First-principles data

crystal & symmetry & theory & remark & alloy formation enthalpy from the P3m1 parent compounds MgCd$_2$ZnTe$_4$ and BeCd$_2$ZnTe$_4$ [meV per atom] \\
\hline
MgBeCd$_4$Zn$_2$Te$_8$ & Cm, no. 8 & r2SCAN+SOC & doubtful: it includes the strain energy of another functional's geometry & -3.458 \\